First-principles data

According to DFT-PBE, cubic ordered CdTe₀.₇₅Se₀.₁₂₅S₀.₁₂₅ in #216 has a volume per atom of 34.5 Å³/atom.